Computed values

With MACE-MPA-0 (machine-learned potential), we obtain for a neutral zinc monovacancy (site 2 of 3) in Au₄Zn₃In in P4/mmm (pure-element reservoirs, 32-atom supercell) an E_form of 0.41 eV.
With HSE06, we obtain for the (010) surface of KTlCdSnTe4 in I222 (4.2 Å film) a mean nearest-neighbor separation of 2.996 angstrom, a film thickness measured between the outermost atomic centers of 2.852 angstrom and a smallest interatomic separation of 2.779 angstrom.
Calculations on BaNiGa2 in R-3m with SevenNet-0 (machine-learned potential) yield a volume per atom of 23.4 Å³/atom.
With HSE06, we obtain for Sc₂Pd₂Ag (100) in P4/mbm (11.0 Å slab) (remark: doubtful) a DOS within ~0.2 eV of E_F of 0.520 states/eV per atom.
With PBEsol, we obtain for Mn6WFe in Amm2 (remark: doubtful) a lattice constant a of 3.884 angstrom, a cell length b of 5.982 angstrom, a c-axis lattice parameter of 7.816 angstrom, a theoretical density of 10.41 g/cm3, a mean nearest-neighbor separation of 2.412 angstrom and a mean interatomic distance between iron and its 14 nearest neighbouring atoms of 2.622 angstrom.
With HSE06, we obtain for Sc₂Co₂Si (100) in Immm (5.6 Å slab) (remark: doubtful: it includes the strain energy of another functional's geometry) a γ_surf of 1.84 J/m^2.
With SevenNet-l3i5 (machine-learned potential), we obtain for Hg₃S₂Se (010) in Cc (19.0 Å slab) a γ_surf of 0.13 J/m^2.
With PBEsol, we obtain for TiW₂Mn in P4/nmm a DOS within ~0.2 eV of E_F of 0.548 states/eV per atom.
With PBEsol, we obtain for hafnium substituting for scandium in Heusler ScNi₂In (site fraction 1/8) a DOS within ~0.4 eV of E_F of 0.663 states/eV per atom.
Calculations on the (11-20) surface of Zr2AlC in R-3m (8.2 Å film) with MACE-MPA-0 (machine-learned potential) yield a γ_surf of 2.07 J/m^2.
Calculations on the (0001) surface of Hf₂Se (dihafnium selenide) in P6₃/mmc (12.2 Å slab) with PBEsol yield a DOS within ~0.2 eV of E_F of 1.228 states/eV per atom.
With r²SCAN, we obtain for tin substituting for arsenic in ordered Ga₀.₇₅Al₀.₂₅P₀.₅As₀.₅ in P4̄m2 (site fraction 1/8) a lattice constant a of 3.939 angstrom, a c-axis lattice parameter of 11.28 angstrom, an average nearest-neighbor distance at the 4-coordinate dopant site of 2.577 angstrom and a ΔV_atom/V_atom of 1.609 %.
With r2SCAN+D3(BJ), we obtain for bromine substituting for sulfur (site 3 of 3) in La₃AgSnS₇ in P6₃ (site fraction 1/28) (remark: doubtful: it includes the strain energy of another functional's geometry) a substitution energy E_sub of 1.11 eV.
With PBEsol, we obtain for a neutral Zn vacancy in ZrAuZn4 in P6/mmm (36-atom cell, from the pure elements) an E_form of 0.53 eV.
With MACE-MPA-0 (machine-learned potential), we obtain for rhenium substituting for molybdenum in TiMo₂TaS₈ in P6̄m2 (site fraction 1/6) (remark: doubtful: it includes the strain energy of another functional's geometry) a substitution energy E_sub of 1.31 eV.
With SevenNet-0 (machine-learned potential), we obtain for Mg₈La (110) in I4/mmm (13.6 Å slab) a γ_surf of 0.56 J/m^2.
Calculations on Ag₂HgSI₂ (100) in Cmc2₁ (20.3 Å slab) with sX-LDA yield a VBM depth below vacuum of 6.79 eV.
Calculations on K₄V₂O₇ (tetrapotassium divanadate) in C2/m with r2SCAN+rVV10 yield a theoretical widest gap in the density of states around E_F of 3.853 eV and a theoretical ε(lowest unoccupied) − ε(highest occupied) of 3.853 eV.
Calculations on a neutral calcium monovacancy in CaMgSn₆ in P4/mmm (supercell of 32 atoms) with PBEsol yield a DOS within ~0.4 eV of E_F of 0.467 states/eV per atom.
With PBEsol, we obtain for Rb2GeClBr3 in Immm a heat of formation of -1.45 eV/atom.
With HISS+SOC, we obtain for the (010) surface of Cu2HgGeS3Te in Cm (4.0 Å film) an E_vac − E_CBM of 3.96 eV.
Calculations on a neutral silver-on-copper antisite defect in L12 AgCu₃ in Pm3̄m (supercell of 32 atoms) with r²SCAN yield a R at 589 nm of 74.46 %, an index of refraction at 589 nm of 0.851, a 589 nm extinction coefficient of 3.146, an index of refraction at 193 nm of 1.039 and a 193 nm extinction coefficient of 1.439.
Calculations on Cu substituting for Pt (4-fold site) in Y2Pt3AuAl4 in P-4m2 (1 in 12) with r²SCAN yield a lattice constant a of 4.219 angstrom, a c-axis lattice parameter of 10.43 angstrom, an average nearest-neighbor distance at the 4-coordinate dopant site of 2.530 angstrom and a ΔV_atom/V_atom of -0.289 %.
With SevenNet-l3i5 (machine-learned potential), we obtain for Ag₂Cu in Fmmm a volume per atom of 16.0 Å³/atom.
With HSE12s, we obtain for Mn₃Ga (101̄0) in P6₃/mmc (13.2 Å slab) (remark: not the ground state) a DOS within ~0.2 eV of E_F of 0.428 states/eV per atom, a spin polarization P close to the Fermi level of -38.89 % and a maximum local spin moment of 4.122 Bohr magnetons.
With PET-OMat-S (machine-learned potential), we obtain for the (100) surface of SrMgAg in P4/nmm (6.8 Å film) a γ_surf of 0.55 J/m^2.
With PBEsol, we obtain for Y₃Sc₃RhPbSi in P6̄ a volume per atom of 23.1 Å³/atom.
Calculations on a neutral oxygen monovacancy (site 1 of 2) in CaBi₂O₆ in P4₂/mnm (supercell of 36 atoms) with r²SCAN yield a net spin magnetisation per cell of 0.000 Bohr magnetons and a maximum local spin moment of 0.000 Bohr magnetons.
With r²SCAN, we obtain for the neutral lanthanum self-interstitial in La₃FeGa₃Ge₂ in P31m (supercell of 27 atoms) a DOS within ~0.4 eV of E_F of 0.485 states/eV per atom.
Calculations on Y₆As₂SbBi₃ in P1̄ with optB88-vdW yield a DOS within ~0.4 eV of E_F of 0.175 states/eV per atom.
Calculations on Ti₂Nb₃N₅ in C2/m with PBEsol yield a heat of formation of -1.48 eV/atom.
With r²SCAN, we obtain for KBiO₂ (100) in C2/c (15.9 Å slab) a theoretical min. direct gap of 2.249 eV.